DFT results

clean Al(111) single-crystal surface, ordered monolayer of the amine C6H7N (R-NH2 → RNH2*, R = phenyl), 2-molecule cell, 4.15 molecules/nm²
functional: rev-vdW-DF2
remark: not every molecule is bonded to the surface
mean number of bonds to the surface: 0.5 per molecule
bond length from the molecule's N to the surface's Al: 2.16 Å